Sr8Sb5Te (I-4, tetragonal), neutral strontium vacancy (VSr) (site 2 of 2), pure-element reservoirs, 28-atom supercell / SevenNet-l3i5 (machine-learned potential) / formation energy: 2.5 eV
Ti8N4O (P-4m2, tetragonal), neutral nitrogen interstitial (N_i), pure-element reservoirs, 26-atom supercell / LDA (remark: doubtful: it includes the strain energy of another functional's geometry) / formation energy: -4.4 eV
Pd5YTe (P4/mmm, tetragonal), neutral yttrium interstitial (Y_i), pure-element reservoirs, 28-atom supercell / r2SCAN / formation energy: -0.7 eV
Mg2NaKP2 (P4mm, tetragonal), neutral potassium-on-sodium antisite defect (KNa), pure-element reservoirs, 24-atom supercell / PBEsol / formation energy: -0.2 eV
AgKCsSb (Ama2, orthorhombic), neutral potassium vacancy (VK), pure-element reservoirs, 32-atom supercell / r2SCAN / formation energy: 1.5 eV
Zn3Hg3S4Se2 (Cm, monoclinic), neutral selenium vacancy (VSe) (next to 4 Hg), pure-element reservoirs, 36-atom supercell / HSE06 (remark: doubtful: it includes the strain energy of another functional's geometry) / formation energy: 0.9 eV
Zr3GeSi (C2/m, monoclinic), neutral zirconium vacancy (VZr) (next to 2 Ge and 4 Si), pure-element reservoirs, 30-atom supercell / r2SCAN / formation energy: 4.1 eV
Ca4MgSe5 (R-3m), neutral O interstitial, 30-atom cell, from the pure elements / r2SCAN / formation energy: -1.2 eV
SrRh4Ga6 (P-6m2), neutral Ga vacancy (4-fold site), 33-atom cell, from the pure elements / r2SCAN / formation energy: 1.8 eV
Sc2GeN (R-3m, rhombohedral), neutral germanium vacancy (VGe), pure-element reservoirs, 28-atom supercell / PET-OMat-S (machine-learned potential) / formation energy: 1.6 eV
Ga3Cu2Ca (P6/mmm, hexagonal), neutral calcium vacancy (VCa), pure-element reservoirs, 36-atom supercell / r2SCAN / formation energy: 3.1 eV
MgC5P2H16O9Cl2 (P-1, triclinic), neutral oxygen vacancy (VO) (site 1 of 9), pure-element reservoirs, 70-atom supercell / rVV10 / formation energy: 3.5 eV
In6P2As3Sb (P3m1), neutral In vacancy (site 4 of 6), 36-atom cell, from the pure elements / MACE-MPA-0 (machine-learned potential) / formation energy: -0.1 eV
Sn3Si5 (Pm), neutral Si vacancy (site 5 of 5), 32-atom cell, Sn-rich / PBEsol / formation energy: 2.4 eV
MgCd4Hg3S8 (P3m1), neutral Cd vacancy (site 2 of 4), 48-atom cell, from the pure elements / GAM (remark: doubtful: it includes the strain energy of another functional's geometry) / formation energy: 3.7 eV
Ti3HfC2N2 (R-3m, rhombohedral), neutral oxygen at an interstitial site (O_i), pure-element reservoirs, 32-atom supercell / r2SCAN / formation energy: 2.0 eV